DFT results

compound	space group	system	theory	distance from the Sb atom to its nearest neighbour, S (charge 0) [Å]	displacement of the Sb atom from the lattice site (charge 0) [Å]	distance from the Sb atom to its nearest neighbour, S (charge -1) [Å]	displacement of the Sb atom from the lattice site (charge -1) [Å]
3R-MoS$_2$	#160	antimony substitutional on molybdenum	r²SCAN+rVV10	2.52	0.05	2.52	0.02